orthorhombic Pt7Si4 [Imm2], (100) biaxial strain, ε∥ = +1%, ε⊥ = 0 | PBEsol | DOS near EF (about ±0.4 eV): 0.333 states/eV per atom | strain energy: 3.336 meV per atom | average in-plane normal stress (+ tensile, − compressive): 4.398 GPa
monoclinic WV3O8 [C2/m] | SCAN | DOS near EF (about ±0.4 eV): 0.347 states/eV per atom | near-EF spin polarization: 97.50 % | maximum spin magnetic moment on a single atom: 1.621 Bohr magnetons
MgZn2-type HfFe2, at the lattice parameters of TiFe2 | LDA | DOS near EF (about ±0.4 eV): 1.331 states/eV per atom | near-EF spin polarization: -10.40 % | maximum spin magnetic moment on a single atom: 0.730 Bohr magnetons
trigonal Mo3O [P-31c] | PBEsol | DOS near EF (about ±0.4 eV): 0.796 states/eV per atom
Cu6TeSe5 [P3m1], +1% biaxial strain in the (0001) plane | PBE | DOS near EF (about ±0.4 eV): 0.367 states/eV per atom | strain energy: 1.118 meV per atom | average in-plane normal stress (+ tensile, − compressive): 1.034 GPa
cubic Be4TeSe7 [F-43m] | PBE+D3(BJ) (remark: doubtful) | DOS near EF (about ±0.4 eV): 0.556 states/eV per atom
trigonal WSiC2 [P3m1] | PBE | DOS near EF (about ±0.4 eV): 0.331 states/eV per atom
L12 MnPt3, opposite spins on successive (111) layers | optB88-vdW | DOS near EF (about ±0.4 eV): 1.019 states/eV per atom | maximum spin magnetic moment on a single atom: 3.715 Bohr magnetons | energy relative to the FM-initialized state: 183.3 meV per Mn atom [measured: MnPt3 (Pm-3m): ordered moment = 3.6 μB (for Mn)]
Sn3Si3C4Ge2 [Cm], +1% biaxial strain in the (001) plane | PBE | DOS near EF (about ±0.4 eV): 0.120 states/eV per atom
trigonal Ge2C [P3m1], at 6 GPa | LDA | DOS near EF (about ±0.4 eV): 0.146 states/eV per atom
orthorhombic TiTa2NbO8 [Immm], uniaxial ε_[100] = +3%, ε⊥ = 0 | r2SCAN | DOS near EF (about ±0.4 eV): 0.595 states/eV per atom | strain energy: 9.920 meV per atom | uniaxial stress (tension positive): 9.236 GPa
orthorhombic HfNb3O8 [Immm] | LDA | DOS near EF (about ±0.4 eV): 0.490 states/eV per atom
orthorhombic Te2SO9 [Cmmm], at the lattice parameters of W2SO9 | PBE (remark: doubtful) | DOS near EF (about ±0.4 eV): 0.243 states/eV per atom
Ti4Co7Ge3Si3 [R3m], -1% biaxial strain in the (0001) plane | LDA (remark: doubtful: the average over energy may be far from the value at the Fermi level itself, and can even change the other way) | DOS near EF (about ±0.4 eV): 0.738 states/eV per atom
trigonal Ti2W2AlC3 [P3m1], +1% biaxial strain parallel to (0001) | SCAN | DOS near EF (about ±0.4 eV): 0.279 states/eV per atom
monoclinic Pt2TeSe3 [P2/m], +1% biaxial strain parallel to (001) | PBE+D3(BJ) (remark: doubtful) | DOS near EF (about ±0.4 eV): 0.292 states/eV per atom
orthorhombic Os2B3C [Pmn21] | LDA | DOS near EF (about ±0.4 eV): 0.376 states/eV per atom
orthorhombic W5Ge3Si7 [Fmm2], (001) biaxial strain, ε∥ = +2.25%, ε⊥ = 0 | PBE | DOS near EF (about ±0.4 eV): 0.183 states/eV per atom | strain energy: 20.80 meV per atom | average in-plane normal stress (+ tensile, − compressive): 10.03 GPa
tetragonal Nb2CN [P4/mmm] | PBE | DOS near EF (about ±0.4 eV): 0.413 states/eV per atom
rhombohedral VW2N3 [R32], -1.2% biaxial strain parallel to (0001) | LDA | DOS near EF (about ±0.4 eV): 0.466 states/eV per atom | strain energy: 7.124 meV per atom | average in-plane normal stress (+ tensile, − compressive): -10.16 GPa
PdPt2Te3 [Cmc21], -1% biaxial strain in the (001) plane | PBE | DOS near EF (about ±0.4 eV): 0.538 states/eV per atom | average in-plane normal stress (+ tensile, − compressive): -1.602 GPa
cubic palladium diselenide (PdSe2) [Pa-3] | WC | DOS near EF (about ±0.4 eV): 0.556 states/eV per atom
monoclinic Co3Ni2Si10 [C2/m], +2.4% biaxial strain parallel to (001) | r2SCAN | DOS near EF (about ±0.4 eV): 0.207 states/eV per atom | strain energy: 12.70 meV per atom | average in-plane normal stress (+ tensile, − compressive): 6.607 GPa
rhombohedral GeSi11C2 [R3m], -2.4% biaxial strain parallel to (0001) | PBEsol | DOS near EF (about ±0.4 eV): 0.156 states/eV per atom | strain energy: 11.11 meV per atom | average in-plane normal stress (+ tensile, − compressive): -4.065 GPa
tetragonal MgVPCl [P4/mmm], -2.25% biaxial strain parallel to (001) | PBEsol (remark: doubtful) | DOS near EF (about ±0.4 eV): 0.645 states/eV per atom
hexagonal ZrCo6Ge3Si3 [P-6m2], at 3 GPa | MS2 | DOS near EF (about ±0.4 eV): 0.466 states/eV per atom
orthorhombic Nb4CN3 [Pmm2] | PBE | DOS near EF (about ±0.4 eV): 0.351 states/eV per atom
monoclinic Nb2AsP [Cm], -0.8% [100] uniaxial strain | PBE | DOS near EF (about ±0.4 eV): 0.282 states/eV per atom | strain energy: 0.678 meV per atom | uniaxial stress (tension positive): -1.482 GPa
TaWMo2Se8 [Cm], +0.75% uniaxial strain along [001] | GFN1-xTB (tight binding) | DOS near EF (about ±0.4 eV): 0.304 states/eV per atom | strain energy: 0.450 meV per atom | uniaxial stress (tension positive): 1.055 GPa
orthorhombic PbMgCdSn2S5 [Amm2] | PBEsol | DOS near EF (about ±0.4 eV): 0.068 states/eV per atom
trigonal Sn2S2SeTe [P3m1], uniaxial ε_[0001] = -1.5%, ε⊥ = 0 | revPBE+D3(BJ) | DOS near EF (about ±0.4 eV): 0.256 states/eV per atom
Ta5Pt3Si8 [Pm] | WC | DOS near EF (about ±0.4 eV): 0.394 states/eV per atom